Simulation summary

When Al$_{2}$CaGe$_{2}$O$_{8}$(0001) in P$\bar{3}$, trigonal (outermost layer a half-occupied layer of Ca, subsurface 3 O, from the bulk band edges) is calculated with r2SCAN meta-GGA, the valence band maximum below the vacuum level is 5.74 eV.